Computed values

Compound  Symmetry  System  Functional  Remark  Result
Ga₅N₂P₂Sb  R3m  -  BEEF-vdW  doubtful  density of states within about 0.2 eV of the Fermi level 0.167 states/eV per atom
Zr₃GeO(100) surface  Cmcm  3.5 Å film  GGA-PBEsol  -  density of states within about 0.2 eV of the Fermi level 0.657 states/eV per atom
BaSrMgPd  R3m  -  HSE  -  density of states within about 0.2 eV of the Fermi level 0.595 states/eV per atom
Np  P4/nmm  -  r2SCAN+SOC  -  density of states within about 0.2 eV of the Fermi level 2.082 states/eV per atom
CaPtAl  -  thin (101̄0)-oriented layer, about 12 Å thick (on the ordered crystal's own axes), with Zr for the outermost Ca  GGA-PBEsol  -  density of states within about 0.2 eV of the Fermi level 0.603 states/eV per atom
ThCr2Si2-type NpFe₂Ge₂(100) surface  -  4.0 Å film  r2SCAN+SOC  doubtful  density of states within about 0.2 eV of the Fermi level 0.667 states/eV per atom; largest spin moment on one atom 2.480 μB; largest orbital moment on one atom, in size 0.423 μB
ScSbSe(110) surface  P4/nmm  13.4 Å film  LDA  doubtful  density of states within about 0.2 eV of the Fermi level 0.522 states/eV per atom
Co₂Hf₃Si₄  C2/m  -  v2-sregTM  -  density of states within about 0.2 eV of the Fermi level 0.560 states/eV per atom